Computed values

Compound; Case; Theory; Remark; Residual outward E_trans of escaped H2O (est., E_recoil = 7.016 eV) [eV]
α-quartz SiO2(0001) with 9.7 geminal silanols per nm² after addition of 4.2 HCl per nm²; recoil ejection of H2O from the surface, kick along the outward normal to the group H2O as a whole, which has 1 O-Si bond to the surface and whose O lies 3.30 Å below the highest atom, 1.44 nm² cell at 0 K; r²SCAN molecular dynamics; "not checked against measurements; may be off, as the trajectory didn't conserve energy well"; 0.21